1. CoNi3Al4 (Pmmm), +1% biaxial strain in the (100) plane: LAK electronic density of states near the Fermi level (within about 0.2 eV) 0.434 states/eV per atom
2. WGe4C5 (R3m), with the lattice vectors of WSi4C5: DFT (r2SCAN) electronic density of states near the Fermi level (within about 0.2 eV) 0.127 states/eV per atom
3. CuFeS2 (P-4m2): MS0 (remark: doubtful) electronic density of states near the Fermi level (within about 0.2 eV) 0.649 states/eV per atom, mean magnitude of the group velocity on the Fermi surface 3.062 10⁵ m/s
4. YTiCl6 (Fm-3m): revTPSS electronic density of states near the Fermi level (within about 0.2 eV) 0.718 states/eV per atom, spin polarisation near the Fermi level 100 %, highest spin moment of any atom 0.850 Bohr magnetons
5. Mo4N3 (I4/mmm), on the lattice of Ti4N3: N12 electronic density of states near the Fermi level (within about 0.2 eV) 0.839 states/eV per atom
6. NiCuAl2 (Imm2), +3% (001) biaxial strain: DFT (PBEsol) electronic density of states near the Fermi level (within about 0.2 eV) 0.391 states/eV per atom, mean magnitude of the group velocity on the Fermi surface 6.521 10⁵ m/s, energy relative to the unstrained structure 16.96 meV/atom, avg. in-plane stress (+ = tension) 6.880 GPa
7. Mn2Fe5Pt3 (P2/m), with the lattice vectors of Mn2Fe5Ni3: optPBE-vdW (remark: doubtful) electronic density of states near the Fermi level (within about 0.2 eV) 1.188 states/eV per atom, spin polarisation near the Fermi level -4.80 %, highest spin moment of any atom 2.334 Bohr magnetons
8. D022 VAl3 (I4/mmm), -1% (110) biaxial strain: HSEsol electronic density of states near the Fermi level (within about 0.2 eV) 0.113 states/eV per atom
9. Nb2Cr3Mo4 (P-3m1): DFT (r2SCAN) electronic density of states near the Fermi level (within about 0.2 eV) 0.541 states/eV per atom
10. SmSeF (R-3m): DFT (PBEsol) electronic density of states near the Fermi level (within about 0.2 eV) 2.638 states/eV per atom, spin polarisation near the Fermi level 99.80 %, highest spin moment of any atom 5.185 Bohr magnetons
11. CaIrInSn (Cmc21), at p = 2 GPa: DFT (PBEsol) electronic density of states near the Fermi level (within about 0.2 eV) 0.455 states/eV per atom
12. AgCuPS4 (I-4): DFT (PBEsol) electronic density of states near the Fermi level (within about 0.2 eV) 0.661 states/eV per atom
13. Ru7Pt (Fmm2), uniaxial strain ∥ [010]: -1%: DFT (PBEsol) electronic density of states near the Fermi level (within about 0.2 eV) 0.843 states/eV per atom, energy relative to the unstrained structure 2.723 meV/atom, uniaxial stress (+ tensile, − compressive) -6.250 GPa
14. Zr2SC (P63/mmc), on the lattice of Nb2SC: DFT (PBEsol) electronic density of states near the Fermi level (within about 0.2 eV) 0.168 states/eV per atom
15. Mn2Ga2Si (P-3m1), -3% biaxial strain in the (0001) plane: WC electronic density of states near the Fermi level (within about 0.2 eV) 0.615 states/eV per atom, spin polarisation near the Fermi level 20.19 %, highest spin moment of any atom 1.681 Bohr magnetons
16. SrAg2 (P6/mmm): DFT (PBEsol) electronic density of states near the Fermi level (within about 0.2 eV) 0.371 states/eV per atom, mean magnitude of the group velocity on the Fermi surface 7.380 10⁵ m/s, Hill-averaged shear modulus GH 18.29 GPa, VRH Young's modulus 48.29 GPa, C11 89.49 GPa, C12 56.36 GPa
17. Sn2TiS4Se2 (C2/m): DFT (LDA) electronic density of states near the Fermi level (within about 0.2 eV) 0.202 states/eV per atom
18. Co4PdPt3 (P-6m2): PBEsol+SOC electronic density of states near the Fermi level (within about 0.2 eV) 1.001 states/eV per atom, highest spin moment of any atom 1.890 Bohr magnetons, magnitude of the largest atomic orbital magnetic moment 0.079 Bohr magnetons
19. Mg2ZnAl (P63/mmc): DFT (r2SCAN) electronic density of states near the Fermi level (within about 0.2 eV) 0.300 states/eV per atom
20. La3Mg4Y (P4/mmm): WC (remark: doubtful) electronic density of states near the Fermi level (within about 0.2 eV) 1.016 states/eV per atom
21. Ti2Nb2C3 (R-3m): DFT (PBEsol) electronic density of states near the Fermi level (within about 0.2 eV) 0.462 states/eV per atom
22. Ba3BiAs4 (Immm), +2.25% [001] uniaxial strain, lateral dimensions fixed: r²SCAN+SOC (remark: doubtful) electronic density of states near the Fermi level (within about 0.2 eV) 0.382 states/eV per atom
23. W3Nb (Cmcm), on the lattice of Ta3Nb: DFT (r2SCAN) (remark: doubtful) electronic density of states near the Fermi level (within about 0.2 eV) 0.352 states/eV per atom
24. BaAs3 (C2/m), uniaxial strain ∥ [001]: +2%: DFT (PBEsol) electronic density of states near the Fermi level (within about 0.2 eV) 0.131 states/eV per atom, energy relative to the unstrained structure 1.672 meV/atom, uniaxial stress (+ tensile, − compressive) 0.992 GPa